DFT results

Mg4NiRhRu2Sb4 (space group I222) / GGA-PBEsol / calculated energy gap: 0.00 eV
FeSn8 (space group P-62m) / HSE06 hybrid DFT / calculated energy gap: 0.00 eV